First-principles data

Task: estimate the DFT (PBEsol) result for CGe3 (space group P-4m2).
Answer: cell volume per atom 16.8 A^3/atom

Q: What does DFT (PBEsol) give for GaAuS2 (space group P4_2/m)?
A: The Debye temperature from elastic wave velocities is 117.0 K.

Q: What does DFT (PBEsol) give for ZnNiRhHf (space group I-4m2)?
A: The N(E) within ~0.2 eV of EF is 0.345 states/eV per atom, the Fermi velocity averaged over the Fermi surface is 5.765 10⁵ m/s, the GH is 63.16 GPa, the Young's modulus (Voigt–Reuss–Hill average) is 170.2 GPa, the elastic stiffness constant C11 is 225.0 GPa and the elastic stiffness constant C12 is 156.4 GPa.

Q: What does CAM-B3LYP give for AgYPbS2Se (space group Cmcm) (in the BaYAgS2Se lattice)?
A: The frequency of the lowest Γ-point optical mode (negative values denote imaginary frequencies) is -65.44 cm^-1.

Q: What does DFT-LDA give for caesium peroxide (space group Cmce) (under uniaxial strain of +2.25% in the [010] direction)?
A: The calculated minimum direct band gap is 1.904 eV.

Task: estimate the PET-OMat-S (machine-learned potential) result for PdTiAs (space group P-62m).
Answer: formation enthalpy -0.70 eV/atom

Task: estimate the DFT (PBEsol) result for NaKC2N2 (space group C2/c).
Answer: low-frequency dielectric constant 5.8

Task: estimate the TASK result for beta-Ga2O3 (space group C2/m) (-2% biaxial strain in the (001) plane).
Answer: calculated minimum direct band gap 4.399 eV
Experiment gives unstrained Ga2O3 (β, C2/m) a smallest direct gap of 4.9 eV (ARPES).

Q: What does HISS give for Zn3PbSTe3 (space group R3m)?
A: The calculated band gap is 0.80 eV.

Task: estimate the DFT (PBEsol) result for sodium iodate (space group R3c).
Answer: frequency of the highest optical mode at Γ in the computed cell 757.3 cm^-1

Q: What does PET-OMat-S (machine-learned potential) give for Zn2Zr3HfN2 (space group Cm)?
A: The cell volume per atom is 16.1 A^3/atom.

Task: estimate the PBEsol+DMFT result for ZrNiCu2O4 (space group P2/m).
Answer: largest paramagnetic-state d-shell local moment at long times 1.881 μB and largest instantaneous d-shell moment m_inst 1.919 μB

Q: What does PET-OMat-S (machine-learned potential) give for Ti2VSi3 (space group Amm2) (-1.6% biaxial strain in the (100) plane)?
A: The strain energy is 3.396 meV atom⁻¹ and the mean biaxial stress (tension positive) is -2.600 GPa.

Task: estimate the DFT (PBEsol) result for Sr3CuAg2As3 (space group R32).
Answer: frequency of the lowest Γ-point optical mode (negative values denote imaginary frequencies) 69.36 cm^-1

Task: estimate the revM11 result for BaSr2In3Sn3H3 (space group R3).
Answer: calculated band gap 4.46 eV

Task: estimate the BEEF-vdW result for ZnN (space group F-43m) (remark: without LO-TO splitting).
Answer: highest optical phonon frequency at Γ 387 cm^-1